Q: What does HSE06 hybrid DFT give for trigonal HfCo2NiSi5 in P3m1, #156?
A: The density of states within about 0.2 eV of the Fermi level is 0.258 states/eV per atom.

Task: estimate the WC result for ZnGeAs2 in P-4m2.
Answer: density of states within about 0.2 eV of the Fermi level 0.065 states/eV per atom

Q: What does r2SCAN meta-GGA give for tetragonal CaZnGa3 in I-4m2, #119?
A: The density of states within about 0.2 eV of the Fermi level is 0.193 states/eV per atom, the shear modulus (Hill average) is 41.09 GPa, the Young's modulus (Hill average) is 101.8 GPa, the elastic constant C11 is 109.7 GPa, the elastic constant C12 is 38.71 GPa and the elastic constant C13 is 34.76 GPa.

Task: estimate the WC result for orthorhombic Ni2CuIn5 in Imm2, #44 (under 16 GPa).
Answer: density of states within about 0.2 eV of the Fermi level 0.352 states/eV per atom

Task: estimate the OFR2 result for monoclinic TlInS in C2/m, #12.
Answer: density of states within about 0.2 eV of the Fermi level 0.128 states/eV per atom

Q: What does r2SCAN meta-GGA give for HfSb in P213?
A: The density of states within about 0.2 eV of the Fermi level is 0.351 states/eV per atom, the shear modulus (Hill average) is 61.51 GPa, the Young's modulus (Hill average) is 157.1 GPa, the elastic constant C11 is 230.7 GPa, the elastic constant C12 is 60.92 GPa and the elastic constant C44 is 49.47 GPa.

Task: estimate the OFR2 result for tetragonal Ni3Cd in I4/mmm, #139 (in the Ni3Ga lattice).
Answer: density of states within about 0.2 eV of the Fermi level 1.135 states/eV per atom, mean Fermi velocity 2.052 10⁵ m/s, spin polarisation near the Fermi level -61.60 % and largest spin moment on one atom 0.408 μB

Q: What does DFT (PBEsol) give for tetragonal ordered Hf0.2Ti0.8N in I4/mmm, #139 (uniaxial strain ε = +0.75% along [110])?
A: The density of states within about 0.2 eV of the Fermi level is 0.411 states/eV per atom, the energy relative to the unstrained cell is 1.014 meV/atom and the uniaxial stress, positive in tension is 4.178 GPa.